Computed values

SrPb2V2O8 (space group R-3m)
functional: r²SCAN
heat of formation: -2.41 eV per atom

BiAlO3 (space group Pcca)
functional: DD-RSH-CAM with spin-orbit coupling
theoretical band-gap energy: 4.22 eV

NaLi₂Sr₂GaAs₂Te₂ (space group P2₁/c)
functional: r2SCAN+rVV10
volume per atom: 26.6 Å³/atom

Ni8CrGe7Te8O48 (space group P312)
functional: r2SCAN+U
heat of formation: -1.44 eV per atom

La2Cu3O6 (space group Cmmm), (010) surface
functional: r2SCAN+U+rVV10
surface energy γ: 0.61 J/m2

HfNb₂C₂ (space group R3̄m), neutral carbon vacancy
functional: LDA
change in net magnetic moment per vacancy: 0.00 μB

Al₃AsP₂ (space group Cc)
functional: r2SCAN+rVV10
theoretical band-gap energy: 1.78 eV

ordered Na₀.₅Li₀.₅Sr₂Co₈Al₆Si₂ (space group P4/mmm)
functional: r²SCAN
largest atom-resolved magnetic moment: 0.56 μB
μ_0M_s: 0.00 T
unsigned degree of spin polarisation at EF: 0.00 %
energy gain of the FM state over the most stable alternative spin configuration: -4 meV per magnetic atom